Simulation summary

* Sr2Pt3Ga4Sn (space group P-4m2), neutral Pt vacancy (5-fold site), 30-atom cell: optB88-vdW DOS near EF (about ±0.4 eV) 0.461 states/eV per atom
* MgTi2Pt2CuZn2 (space group P-4m2, #115): WC DOS near EF (about ±0.4 eV) 0.548 states/eV per atom
* PtSn2V2Se10 (space group Cm): rVV10 (remark: doubtful) DOS near EF (about ±0.4 eV) 0.581 states/eV per atom, degree of spin polarisation around EF 0.44 %, maximum atom-resolved spin moment 1.206 μ_B
* Ta2V3Sn (space group P6_3/mmc, #194), Ga at the Sn position, 25% Ga doping: rev-vdW-DF2 DOS near EF (about ±0.4 eV) 1.119 states/eV per atom
* monoclinic double perovskite strontium cobalt tungstate, neutral Co-site vacancy, 40-atom supercell: DFT-HSE06 DOS near EF (about ±0.4 eV) 0.053 states/eV per atom, degree of spin polarisation around EF -100 %
* YWC2 (space group Pnma, #62), S at the C position (next to 2 W), 1 in every 16 substituted: DFT-PBEsol DOS near EF (about ±0.4 eV) 0.310 states/eV per atom
* Ti5Ru4Al (space group P4/mmm, #123), neutral H at an interstitial site, 40-atom supercell: DFT-PBEsol DOS near EF (about ±0.4 eV) 0.518 states/eV per atom
* HfIrGa5 (space group P4/mmm, #123), Ge at the Ga position (12-fold site), 20% Ge doping: HSEsol DOS near EF (about ±0.4 eV) 0.279 states/eV per atom
* Nb2MoN3 (space group P-6m2), O substituting for N (site 2 of 3), 1 in 24: r²SCAN+SOC DOS near EF (about ±0.4 eV) 0.434 states/eV per atom
* Sc2WBiO8 (space group Cmmm, #65), neutral Sc-site vacancy, 24-atom supercell: DFT-PBEsol DOS near EF (about ±0.4 eV) 0.455 states/eV per atom
* SRO (SrRuO3) (space group R-3c, #167), neutral O-site vacancy, 30-atom supercell: DFT-r2SCAN (remark: doubtful) DOS near EF (about ±0.4 eV) 0.297 states/eV per atom, degree of spin polarisation around EF -70.08 %, net magnetic moment of the simulation cell (spin only) 12 μ_B
* PtPd14Bi (space group Amm2, #38), neutral Pt on the Pd site (site 7 of 7), 32-atom supercell: DFT-PBEsol DOS near EF (about ±0.4 eV) 1.480 states/eV per atom
* La2Y2Sn2O (space group I4/mmm, #139): DFT-r2SCAN DOS near EF (about ±0.4 eV) 0.776 states/eV per atom
* Sc3Pd12Al (space group P4/mmm, #123), Cu at the Pd position (site 2 of 5), 1 in every 24 substituted: r²SCAN+D3(BJ)-ATM DOS near EF (about ±0.4 eV) 0.569 states/eV per atom
* YRh4Si2 (space group P42/mnm), Al substituting for Si, 1 in 8: r²SCAN+SOC DOS near EF (about ±0.4 eV) 0.620 states/eV per atom
* TaTe2Se2 (space group Pma2): r²SCAN+rVV10 DOS near EF (about ±0.4 eV) 0.286 states/eV per atom
* Y2CoAl (space group P4/mmm, #123): DFT-PBEsol DOS near EF (about ±0.4 eV) 0.609 states/eV per atom, degree of spin polarisation around EF 0.95 %, maximum atom-resolved spin moment 0.869 μ_B
* rock-salt TiN (space group Fm-3m), Sc substituting for Ti, 12.5% Sc: LAK DOS near EF (about ±0.4 eV) 0.405 states/eV per atom
* PtPdCuSn (space group I-4m2): HSE12s DOS near EF (about ±0.4 eV) 0.311 states/eV per atom
* Y3IrRhPtZn3 (space group P3, #143), neutral native Rh interstitial, 27-atom supercell: DFT (LDA) DOS near EF (about ±0.4 eV) 0.512 states/eV per atom
* Zr3SnTe8 (space group P6_3mc, #186), neutral native Sn interstitial, 24-atom supercell: r²SCAN+D3(BJ) DOS near EF (about ±0.4 eV) 0.293 states/eV per atom
* TaW4Si10 (space group I4/mmm, #139): optB88-vdW DOS near EF (about ±0.4 eV) 0.179 states/eV per atom
* ordered Hf0.2Ti0.8C (space group R-3m, #166), neutral C-site vacancy (site 3 of 3), 40-atom supercell: DFT-PBEsol DOS near EF (about ±0.4 eV) 0.208 states/eV per atom
* D0a NbPt3, Pd at the Pt position (site 2 of 2), 1 in every 24 substituted: TM DOS near EF (about ±0.4 eV) 0.596 states/eV per atom